First-principles data

Formula  Space group  Case  Method  Remark  Result
CoRhGa2  Fm-3m  (331) surface  GGA-PBEsol  -  workfunction 4.79 eV
magnesium platinum vanadium oxide (Mg7PtV16O48)  P-1, #2  -  HSE  -  calculated E_g 2.16 eV
rhenium manganese boride (Re7MnB16)  P-6m2, #187  (11-20)-oriented surface  r²SCAN  -  workfunction 4.86 eV
Sc-Ru compound Sc5Ru3  P63/mcm, #193  (0001)-oriented surface  r²SCAN  on (0001), C next to Ru and Sc, H to Ru  r2SCAN CH4(g) dissociative chemisorption barrier 0.28 eV; kinetic barrier to dissociation of surface-bound CH4 with the r2SCAN meta-GGA 0.52 eV; TS energy for CH4 bond scission calculated with the r2SCAN meta-GGA 0.28 eV
lanthanum palladium iodide (La6PdI8)  R-3, #148  -  r²SCAN+rVV10  -  atomic volume 38.1 Å^3/atom
Pb(SO4)F2  P21/c, #14  -  r²SCAN+rVV10  -  DOS effective mass of electrons m_de 0.80 mₑ; m*_DOS,h 10.84 mₑ; minimum CB to CB+1 separation ΔE_min around the CBM 0.45 eV; electron effective mass in the lightest direction 0.60 mₑ; electron effective mass in the heaviest direction 0.99 mₑ; abs(E_c↑ − E_c↓) 0.00 eV
V-Al compound VAl4  C2/m, #12  -  r²SCAN  -  mass per unit volume 3.57 g/cm^3; energy relative to the most stable decomposition products 31 meV per atom; E_coh 4.05 eV/atom; DOS at the Fermi level 0.33 per eV per atom
Rb6K2Na3InAl4F24  R-3m  -  r²SCAN  -  self-trapping energy E_ST of a hole 1.65 eV; self-trapped hole level depth 3.29 eV
(0001) T2-MgAl2C2 surface  -  -  r²SCAN+rVV10  -  E_vac − E_VBM 4.05 eV
tungsten copper carbide (W5CuC4)  P-6m2, #187  -  a learned potential, on slabs that it relaxed and DFT didn't  -  area-weighted surface energy of the Wulff shape (MLIP-relaxed slabs, no DFT relaxation) 3.11 J/m²; fractional contribution of the dominant facet family to the Wulff surface area, using MLFF-relaxed rather than DFT-relaxed slabs 40 %; flatness of the Wulff polyhedron based on surface slabs relaxed only with a machine-learned force field 1.5; equilibrium morphology elongation (slabs optimised with an ML potential, not with DFT) 1; Wulff shape sphericity (MLIP-relaxed slabs, no DFT relaxation) 0.88
(010) beta′-molybdic oxide surface  -  -  r²SCAN+U  -  γ_surf 0.30 J/m²
gallium niobium selenide (GaNb4Se8)  R3m, #160  -  r²SCAN  -  mass per unit volume 6.15 g/cm^3; energy relative to the most stable decomposition products 0 meV per atom; E_coh 4.72 eV/atom
KSr2Hf2TiON5  P4/nmm, #129  -  r²SCAN  -  weighted surface energy of the Wulff shape 0.59 J/m²; Wulff area fraction of the main facet family 67 %; flatness of the Wulff construction 3.92; elongation of the equilibrium crystal habit 1; sphericity Ψ of the equilibrium particle shape 0.66; formation energy E_f of 5 nm NPs -1.695 eV/atom
cesium gallium telluride (CsGaTe2)  I4/mcm, #140  -  r²SCAN+rVV10  -  net magnetic moment μ 0.00 μB per atom
NaInSe2  R-3m  -  r²SCAN  -  clamped-ion permittivity ε_∞ computed with the r2SCAN functional 6.48
copper tantalum niobium oxide (Cu13Ta6Nb6O36)  C2/m, #12  compare: mixture  PBEsol against the same mixture relaxed again  -  energy above the competing phase assemblage at the GGA-PBEsol level 63 meV per atom
KZn7Pd7AuF48  R3, #146  -  r²SCAN0  -  mass per unit volume 4.92 g/cm^3; energy relative to the most stable decomposition products 40 meV per atom
lithium thallium barium telluride (LiTlBa2Te3)  Cmce, #64  (110)-oriented surface  r²SCAN+rVV10  -  γ_surf 0.39 J/m²
TlCuMg17Cd5S24  P1, #1  -  r²SCANh  -  calculated E_g^SOC 1.76 eV
strontium praseodymium indium sulfide (SrPrInS4)  Pnma, #62  -  HSE  4f levels left out  calculated minimum direct band gap 2.71 eV; calculated E_g^SOC 2.66 eV
Cs4PtSn9  Cmme  -  r²SCAN+rVV10  -  enthalpy of formation -0.33 eV/atom
HfTiCN  R3m  -  r²SCAN  -  enthalpy of formation -1.49 eV/atom
gadolinium palladium oxide (Gd2Pd2O7)  Fd-3m, #227  -  HSE  -  largest atomic magnetic moment 6.84 Bohr magnetons; spontaneous magnetization 0.00 T; energy gain of the FM state over the most stable alternative spin configuration -2 meV per magnetic atom
NaW3C2N2  P63/mmc  (0001) surface, slab: large  learned potential, on a structure that it relaxed and DFT didn't  -  MLIP adsorption energy of O (MLIP-relaxed structure, no DFT relaxation) 0.82 eV
calcium magnesium cobalt silicide (CaMgCo2Si2)  P4/nmm, #129  -  r²SCAN+rVV10  -  shear modulus G 51 GPa; E 119 GPa
Sr2Ca4Zn2As2Se5  R-3m  neutral Se vacancy, Se-rich  r²SCAN+rVV10  -  E_form 5.18 eV
AgIn5Hf2(BO3)8  P-1, #2  -  r²SCAN  -  calculated E_g 1.90 eV
potassium lead iodide (K4PbI6)  R-3c, #167  H_i  the study of a defect in DD-RSH-CAM (on r²SCAN+rVV10's structures)  -  defect acceptor ionization energy E_A − E_V from DD-RSH-CAM 2.48 eV; deepest defect level from the nearest band edge (DD-RSH-CAM) 2.48 eV; DD-RSH-CAM donor ionization energy of interstitial hydrogen (level below E_C) 2.58 eV
Zr2SiAsSeS  P-4m2  -  r²SCAN  -  mass per unit volume 5.96 g/cm^3; E_coh 5.32 eV/atom; DOS at the Fermi level 0.285 per eV per atom
Sr3Al2Si3O12  Ia-3d, #230  -  HSE  -  calculated minimum direct band gap 6.41 eV
Mg2Sc2Zr6C3N7  Cmmm  -  r²SCAN  -  enthalpy of formation -1.56 eV/atom
TlBa6Lu2Ta3O18  P-3, #147  -  r²SCAN  -  calculated E_g 3.71 eV